With r2SCAN+rVV10, we obtain for a metal-ferroelectric-metal stack of (001)-oriented P4mm PbTiO<sub>3</sub> and Ir(001) electrodes at zero bias (16 cation layers, TiO<sub>2</sub> below, PbO above, fcc Ir lattice-matched to the film, abrupt interfaces, monodomain) (remark: not checked against measurements) a lower principal strain of the electrode to fit the film (positive if tensile) of 0.8 % and a higher principal strain of the electrode to fit the film (positive if tensile) of 0.8 %. Calculations on a wurtzite-type ZnO(0001) capacitor with Ta-terminated TaC(111) electrodes at zero bias (single-domain film of 8 cation layers, rocksalt TaC strained to the film lattice) with r2SCAN+rVV10 (remark: not checked against measurements) yield a lower principal strain of the electrode to fit the film (positive if tensile) of 2.5 % and a higher principal strain of the electrode to fit the film (positive if tensile) of 2.5 %. With r2SCAN+rVV10, we obtain for a shorted MIM capacitor with a wurtzite ZnO(0001) dielectric and W(110) electrodes (8 cation planes, bcc W electrodes strained to the film, single domain) (remark: not checked against measurements) a lower principal strain of the electrode to fit the film (positive if tensile) of 2.4 % and a higher principal strain of the electrode to fit the film (positive if tensile) of 4.5 %. Calculations on a shorted capacitor of wurtzite ZnO (0001) between RuAl(110) electrodes (8 cation planes thick, CsCl-type RuAl strained to fit the film, abrupt single-domain model) with r2SCAN+rVV10 (remark: not checked against measurements) yield a lower principal strain of the electrode to fit the film (positive if tensile) of -6.2 % and a higher principal strain of the electrode to fit the film (positive if tensile) of -4.3 %.